DFT results

When CoSi2 (fluorite, C1), Σ11 (113)[1-10] symmetric tilt GB, Ni on Si site (substituting for Si 1.6 Å from the boundary plane, one solute atom per 0.94 nm²) is calculated with r2SCAN meta-GGA (remark: not checked against measurements), the segregation energy from a substitutional site in bulk CoSi2 (negative if bound) is -0.79 eV.